Q: What does LAK ΔSCF on r2SCAN geometries give for an In atom (with a share of the trapped electrons; neighbours O at 2.13, 2.20, 2.21, 2.25 and 2.33 Å; nearest metal In at 3.02 Å; 2.36 Å from the defect) at an O vacancy holding one H (charge -1; as H on metal; the missing O was bonded to 4 In; nearest metals In at 1.7 Å, In at 2.3 Å, In at 2.4 Å, In at 2.7 Å and In at 3.2 Å) in amorphous In-Ga-O with In:Ga = 3:1 (remark: not checked against measurements; a learned potential made the glass; it may ionize in a larger cell; metals trap two of the electrons, and in HSE06 such forms are almost never as stable as charge +1; without the cell's charged background, about 0.2 eV higher per unit of positive charge)?
A: The XPS chemical shift ΔE$_{b}$ of the In 3d level relative to its mean in the defect-free film is -0.54 eV.

Task: estimate the HSE06 ΔSCF on r2SCAN geometries result for an In atom (neighbours O at 2.10, 2.12, 2.16 and 2.21 Å; H at 1.90 Å; nearest metal In at 3.28 Å; 1.9 Å from the defect) at interstitial H (charge -1; as H on metal; nearest metals In at 1.9 Å, In at 2.0 Å, In at 2.8 Å, In at 3.0 Å and In at 3.3 Å) in am-In$_{2}$O$_{3}$ (remark: not checked against measurements; a learned potential made the glass; usually not the lowest form at this charge; without the cell's charged background, about 0.2 eV higher per unit of positive charge).
Answer: XPS chemical shift ΔE$_{b}$ of the In 3d level relative to its mean in the defect-free film -0.33 eV

Q: What does HSE06 ΔSCF on r2SCAN geometries give for an In atom (neighbours O at 2.01, 2.04, 2.08, 2.22 and 2.34 Å; nearest metal In at 3.23 Å; 3.64 Å from the defect) at an O vacancy (charge +2; the missing O was bonded to 4 In and 1 Zn; nearest metals Zn at 2.3 Å, In at 2.4 Å, In at 2.4 Å, In at 2.5 Å and In at 2.8 Å) in amorphous In-Zn-O with In:Zn = 2:1 (remark: not checked against measurements; a learned potential made the glass; includes a lasting rearrangement of the glass; without the cell's charged background, about 0.2 eV higher per unit of positive charge)?
A: The XPS chemical shift ΔE$_{b}$ of the In 3d level relative to its mean in the defect-free film is -0.10 eV.